film of trigonal MgBr2(0001) on trigonal BaMg2Sb2(0001)
functional: r2SCAN+rVV10
W_sep: 0.200 J/m^2
shortest interatomic distance across the interface: 3.25 Å
interface dipole: -0.492 eV

film of cubic TiN(100) on cubic CaF2(110)
functional: r2SCAN+rVV10
remark: this method failed a lab check: work of separation
W_sep: 0.744 J/m^2